Simulation summary

| crystal | case | theory | remark | result |
|---|---|---|---|---|
| amorphous In-Zn oxide (In:Zn = 1:1) | Zn atom (neighbours O at 1.91, 1.95 and 1.99 Å; H at 1.64 Å; nearest metal Zn at 2.62 Å; 1.64 Å from the defect) at interstitial H (charge -1; as H on metal; nearest metals Zn at 1.6 Å, Zn at 1.7 Å, In at 3.3 Å, Zn at 3.5 Å and In at 3.6 Å) | LAK on r2SCAN geometries | such values missed their lab check; a learned potential made the glass; usually not the lowest form at this charge | ⁶⁷Zn quadrupole coupling constant (C_Q) 13.5 MHz; electric field gradient asymmetry parameter 0.67 |
| amorphous In-Ga-Zn-O (In:Ga:Zn = 5:1:6) | Zn atom (bonded to 4 O at 1.91 to 2.15 Å), melt-quench model no. 6, without defects | HSE06 on r2SCAN geometries | such values missed their lab check; a learned potential made the glass | ⁶⁷Zn quadrupole coupling constant (C_Q) 27.1 MHz |
| In-Zn-O in the amorphous phase (In:Zn at. ratio 1:3) | Zn atom (bonded to 4 O; to 5 O without the defect; 3.82 Å from the defect) at an O vacancy (charge 0; the missing O was bonded to 4 Zn; nearest metals Zn at 1.2 Å, Zn at 1.5 Å, Zn at 2.6 Å, Zn at 3.0 Å and Zn at 3.0 Å) | DFT-r2SCAN | such values missed their lab check; a learned potential made the glass; it may ionize in a larger cell; includes a lasting rearrangement of the glass | ⁶⁷Zn quadrupole coupling constant (C_Q) -22.7 MHz; electric field gradient asymmetry parameter 0.22 |
| amorphous In-Ga-Zn-O (In:Ga:Zn = 2:3:1) | Zn atom (bonded to 4 O at 1.91 to 2.04 Å), melt-quench model no. 4, without defects | DFT-r2SCAN | such values missed their lab check; a learned potential made the glass | ⁶⁷Zn quadrupole coupling constant (C_Q) 20.2 MHz; electric field gradient asymmetry parameter 0.44 |